{"formula": "Ta2N", "sg": "#164", "case": "C randomly substituted for N, c = 6.1/100 per lattice site, or 18% relative to N sites only", "xc": "DFT-PBEsol", "r.m.s. atomic displacement √⟨u²⟩ relative to the lattice sites [Å]": 0.01, "largest principal strain against the perfect crystal at equal volume (in any cell, uncertain by up to 2 points) [%]": 0.2}
{"formula": "Cu2O", "sg": "#224", "case": "Ru interstitial", "xc": "r2SCAN with HSE06 band edges", "remark": "a lower state may be missing; the guest may have taken a host atom's site; such peaks were too low in GaN", "emission peak energy for radiative hole capture in charge state 0 [eV]": 0.88}
{"formula": "gaseous ZnCl2(NHMe2)⁻", "case": "doublet, anion of: dichloro(dimethylamine)zinc", "xc": "ωB97X-D3(BJ)", "zero-point vibrational energy (ZPVE) [eV]": 2.637}
{"formula": "Sn_In-H complex near the a-HfO2/a-In2O3 interface", "case": "0.3 Å into the a-In2O3 from interface 1", "xc": "DFT-r2SCAN", "remark": "one site in one model; shallow levels aren't counted; its depth differs with its charge", "lowest-formation-energy charge state across the whole amorphous In2O3 band gap [e]": 2}